First-principles data

Task: estimate the r2SCAN+rVV10 result for a single Ir atom adsorbed on Mo(110) precovered with a (2×1) half monolayer of O in threefold hollows.
Answer: d_TS(ad–Mo), shortest, lowest-barrier hop 2.28 Å, saddle-point height over the outermost atom of the clean surface, lowest-energy hopping path 0.78 Å, QTAIM (Bader) charge at the saddle point of the lowest-barrier hop -0.52 e and adatom spin moment magnitude (Hirshfeld) at the lowest-barrier hopping saddle point 0.00 μ_B